Relaxed structures from a DFT study of these cases:
- an O vacancy with added F near the interface of amorphous Hf0.5Zr0.5O2 on amorphous SiO2
- an O vacancy near the interface of amorphous Hf0.5Zr0.5O2 on amorphous SiO2

They can include metastable forms and reference structures, such as a clean host or a free molecule. Learned potentials proposed many of the starting structures, and made any amorphous part.

A periodic cell (FHf20O150Si35Zr20, charge +2, net moment 1 μB), relaxed in HSE06:
226
Lattice="11 0 0 0 11 0 0 0 24.4819" pbc="T T T"
O 6.95 3.647 0.146
Hf 7.92 7.321 0.149
Si 7.931 2.345 0.207
Zr 3.16 10.683 0.261
O 0.641 8.599 0.431
O 1.099 3.242 0.619
Hf 4.245 7.555 0.917
O 6.984 1.206 0.952
O 9.244 2.777 1.102
Zr 10.511 4.661 1.098
Hf 10.7 10.197 1.235
O 1.465 0.206 1.339
O 6.154 7.99 1.3
O 8.953 8.687 1.418
O 8.64 5.791 1.476
Zr 7.221 10.057 1.514
O 3.888 0.819 1.911
O 3.284 9.197 1.944
O 9.043 0.125 2.016
Zr 2.15 2.05 2.113
O 0.583 5.835 2.334
O 4.125 3.32 2.524
O 3.388 6.66 2.522
Hf 5.613 1.92 2.707
O 7.341 2.958 3.01
O 0.187 9.043 2.953
O 5.802 10.794 2.959
O 0.202 1.605 3.084
Hf 9.237 1.885 3.11
O 9.769 4.111 3.24
Hf 7.834 4.93 3.185
Hf 1.672 7.638 3.323
O 7.541 9.176 3.369
Zr 9.318 8.271 3.474
Zr 3.687 10.42 3.544
O 1.683 3.528 3.644
Zr 3.927 5.001 3.675
O 5.917 5.44 3.664
O 2.502 0.952 3.979
Zr 0.314 5.01 4.317
O 8.294 6.626 4.284
O 8.227 0.612 4.421
O 10.92 7.104 4.49
O 2.753 8.747 4.587
O 5.329 1.713 4.664
O 2.177 5.98 4.688
Zr 6.683 10.168 4.909
Hf 1.093 1.907 5.056
O 10.012 2.392 5.305
O 4.684 10.202 5.268
O 3.899 3.953 5.425
O 9.293 9.029 5.403
O 7.634 4.417 5.458
O 6.202 8.226 5.557
O 0.29 0.144 5.745
Zr 6.567 6.26 5.672
O 4.503 6.373 5.654
O 1.308 3.899 5.881
O 10.233 5.271 6.095
Zr 9.216 0.402 6.166
Hf 4.195 8.439 6.242
Zr 9.92 7.316 6.339
Hf 4.486 2.244 6.398
O 2.469 1.702 6.681
Zr 9.022 3.687 6.653
Hf 2.878 5.296 6.666
O 7.319 10.732 6.754
O 8.116 6.686 7.096
O 0.562 8.08 7.197
O 8.42 1.888 7.265
Zr 0.87 10.121 7.345
O 2.82 9.74 7.478
O 4.929 0.631 7.622
O 3.32 7.073 7.619
O 5.958 2.956 7.655
O 9.845 10.411 7.868
O 3.488 3.779 8.016
O 1.338 5.612 8.046
O 5.155 8.857 7.998
O 0.149 3.199 8.052
O 5.902 5.842 8.215
Zr 6.796 1.073 8.328
Zr 1.926 2.32 8.61
O 8.804 4.207 8.722
O 0.951 0.561 8.756
Hf 1.782 7.499 8.883
Hf 7.85 6.146 9.052
Hf 4.085 10.392 9.054
O 9.88 6.583 9.226
Hf 5.175 4.102 9.314
Zr 10.953 4.742 9.323
Hf 4.999 7.454 9.424
O 3.418 1.328 9.617
O 0.519 9.037 9.603
O 8.525 1.322 9.741
O 6.154 10.563 9.718
O 7.045 7.763 9.835
O 3.278 8.562 9.792
Zr 10.157 10.987 9.827
O 3.92 5.861 10.034
O 6.107 2.345 10.147
O 6.925 4.777 10.336
O 1.468 3.657 10.383
Hf 8.101 3.138 10.541
O 1.161 6.354 10.537
O 9.142 9.437 10.753
Zr 10.481 7.801 10.906
O 4.067 3.675 11.053
O 9.908 3.839 11.069
Zr 7.13 9.492 11.122
O 10.954 1.127 11.159
O 5.232 8.385 11.378
O 4.002 10.632 11.403
Hf 4.265 1.721 11.5
Hf 2.768 5.133 11.561
O 8.975 6.793 11.822
Hf 0.373 2.787 12.052
O 7.483 0.161 12.191
Si 4.267 9.321 12.312
O 2.48 1.996 12.454
O 0.396 7.945 12.601
O 5.511 1.698 13.016
O 8.015 2.608 13.065
O 1.371 4.435 13.11
O 3.807 5.765 13.118
O 7.338 8.29 13.105
O 3.017 8.674 13.107
Si 7.005 1.213 13.296
Si 8.458 7.099 13.298
O 5.312 9.717 13.531
O 0.389 1.904 13.83
Si 1.927 1.473 13.922
O 10.022 4.462 13.989
O 7.783 5.816 13.987
O 2.237 10.922 13.982
Si 0.142 7.714 14.168
O 9.534 7.705 14.348
Si 6.218 8.612 14.303
O 7.757 3.255 14.352
Si 2.38 9.406 14.433
Si 0.546 4.771 14.503
Si 4.476 5.935 14.57
O 5.473 7.232 14.584
Si 8.607 4.653 14.749
O 7.283 0.716 14.771
O 0.728 6.339 14.755
O 0.931 8.891 14.911
O 2.714 2.231 15.082
O 5.224 4.557 15.059
O 7.054 9.239 15.523
O 3.369 9.262 15.693
O 3.416 6.215 15.778
O 0.688 4.023 15.918
Si 7.589 10.723 15.978
O 8.869 5.082 16.293
O 9.136 10.863 16.413
Si 5.31 3.796 16.5
Si 3.128 1.923 16.613
O 4.683 2.321 16.652
F 6.829 3.569 16.805
O 0.072 1.572 16.884
O 2.73 0.422 16.986
Si 0.697 3.046 17.218
Si 3.185 9.899 17.175
O 6.751 0.166 17.263
Si 3.881 6.163 17.335
Si 9.888 0.705 17.582
O 2.258 2.874 17.584
O 4.616 4.746 17.601
O 4.957 7.333 17.62
Si 8.648 5.605 17.851
O 7.307 6.461 17.944
O 4.56 9.936 17.931
O 2.182 9.027 18.069
O 8.988 1.812 18.373
O 2.676 6.421 18.353
Si 6.014 10.309 18.392
O 10.909 3.594 18.52
O 9.849 6.521 18.462
Si 6.218 7.407 18.628
O 6.79 8.919 18.681
O 10.332 10.653 18.728
O 8.453 4.343 18.828
Si 2.331 7.81 19.128
Si 9.471 3.15 19.153
O 5.864 0.203 19.7
O 0.909 7.581 19.774
Si 10.367 7.19 19.853
O 5.762 6.966 20.128
O 9.615 8.588 20.2
Si 9.781 10.194 20.184
O 3.438 8.182 20.27
O 8.339 10.81 20.544
O 9.5 2.938 20.771
Si 6.921 0.497 20.856
O 7.059 2.087 20.987
O 10.213 6.169 21.119
Si 4.589 7.442 21.152
O 10.832 10.789 21.273
Si 8.224 2.872 21.77
O 3.851 6.186 21.851
O 7.668 4.327 22.186
O 6.278 10.927 22.212
O 5.283 8.45 22.26
O 0.894 7.47 22.601
Si 0.338 0.27 22.713
O 0.9 1.808 22.736
Si 10.51 6.559 22.67
O 2.483 4.05 22.944
O 5.08 4.143 22.886
Si 3.764 5.078 23.038
Si 5.994 9.646 23.107
O 1.637 10.223 23.059
O 8.473 2.066 23.177
Si 6.558 4.583 23.342
O 9.285 7.402 23.251
Si 1.487 8.59 23.567
Si 1.849 2.751 23.674
O 10.682 5.33 23.747
O 6.612 6.115 23.776
O 7.351 9.256 23.922
O 10.329 10.967 23.907
O 3.054 8.525 23.983
O 2.95 1.745 24.323
O 3.802 5.875 24.439
O 5.086 10.145 24.38
